Task: estimate the sX-LDA result for the cubic RhSbS(001) surface [P213] (12.0 Å film).
Answer: calculated direct gap Eg,dir 0.669 eV

Q: What does LDA give for Au substituting for Pt (Au_Pt) (site 1 of 2) in D022 Pt3V [I4/mmm] (1 in 24)?
A: The density of states N(E) averaged over approximately EF ± 0.4 eV is 0.937 states/eV per atom, the DOS spin polarization near EF is 14.89 %, the net spin magnetisation per cell is 3.213 μ_B and the largest local spin magnetic moment μ_spin is 0.608 μ_B.

Q: What does r²SCAN give for Ga substituting for Co (Ga_Co) in orthorhombic CoCa2C2N2 [Ibam] (1 in 4)?
A: The substitution energy is 2.6 eV.

Task: estimate the r²SCAN result for the orthorhombic Ni3Ti2(001) surface [Cmcm] (6.4 Å film).
Answer: average distance from each atom to its closest neighbor 2.405 Å, film thickness measured between the outermost atomic centers 4.356 Å and minimum interatomic distance 2.349 Å

Task: estimate the r²SCAN result for the neutral vanadium vacancy (Vac_V) (14-fold site) in rhombohedral CrV4 [R-3m] (35-atom cell, V-rich).
Answer: energy of formation 3.5 eV

Q: What does rev-vdW-DF2 give for tetragonal Pd3Te [I-4]?
A: The density of states N(E) averaged over approximately EF ± 0.4 eV is 0.444 states/eV per atom.

Task: estimate the rVV10 result for an isolated sheet of monoclinic SnMgAt4 [C2/m] (2 layers).
Answer: ionization potential 5.4 eV

Q: What does r²SCAN give for Nb3Co8Al [Pmmm] (remark: doubtful)?
A: The cell volume per atom is 12 Å³ per atom.

Q: What does HSE give for a neutral native Cu interstitial (Cu_i) in rhombohedral Al2CuAg2 [R-3m] (35-atom cell) (remark: doubtful: the cells may differ in a second way, such as a distortion that only some of them made, so their differences needn't come from the stated change)?
A: The density of states N(E) averaged over approximately EF ± 0.4 eV is 0.228 states/eV per atom.

Task: estimate the HSE result for the trigonal Al2Ga3Y(11-20) surface [P-3m1] (11.3 Å film).
Answer: density of states N(E) averaged over approximately EF ± 0.2 eV 0.417 states/eV per atom

Q: What does r²SCAN give for the (10-10) surface of InGeBr3 [R-3] (8.4 Å film)?
A: The calculated band gap is 2.4 eV.

Task: estimate the LDA result for Mg substituting for Tl (Mg_Tl) in monoclinic CuTlPSe3 [P21/c] (1 in 8) (remark: doubtful: it includes the strain energy of another functional's geometry).
Answer: substitution energy 0.6 eV

Q: What does LDA give for a sheet of HfTaSSe3 [Pm] (2 layers) (remark: doubtful)?
A: The work function Φ is 5.2 eV.

Task: estimate the HSE result for triclinic In4Ag2Au [P-1].
Answer: density of states N(E) averaged over approximately EF ± 0.4 eV 0.338 states/eV per atom

Task: estimate the vdW-DF2 result for the tetragonal NiRh5(110) surface [P4/mmm] (7.5 Å film) (remark: doubtful: it includes the strain energy of another functional's geometry).
Answer: γ_surf 1.8 J m⁻²

Q: What does HSE give for a neutral Bi-on-Te antisite in Y4GeBi2Te [P2/m] (32-atom cell)?
A: The density of states N(E) averaged over approximately EF ± 0.4 eV is 0.160 states/eV per atom.